According to DFT (r2SCAN), YIr3B [Pm-3m] (remark: with spin-orbit coupling) has an energy above competing phases of 70 meV/atom.
According to r2SCAN, against HSE06's band edges, a H interstitial defect (H_i) in kesterite-type CZSiS has a defect's donor level, below the conduction-band bottom of 1.60 eV, a defect's acceptor level, above the valence-band top of 1.38 eV, a defect's deepest level, from the nearer band edge of 1.38 eV and a formation energy of interstitial H⁺ at the valence-band top of 0.79 eV.
At the DFT (r2SCAN) level, Mg2ZnBeTe4 [I-4, No. 82] shows a volume of 29.4 Å³ per atom.
At the DFT (r2SCAN) level, CsNi12N4 [P4/mmm, No. 123] shows an energy of formation of 0.06 eV per atom.
At the r2SCAN+rVV10 level, Rb2LiCuMg2Te4 [C222, No. 21] shows a shear modulus of 13 GPa and a Young's modulus of 34 GPa.
According to DFT (r2SCAN), NbFeSb [F-43m] has a bulk modulus of 179 GPa.
At the DFT (r2SCAN) level, the (121) Sr2NiNbO6 surface [I4/m, No. 87] shows a surface energy of 1.17 J/m².
At the DFT (r2SCAN) level, NbIr3Zn2 [P-3m1, No. 164] shows a volume of 14.7 Å³ per atom.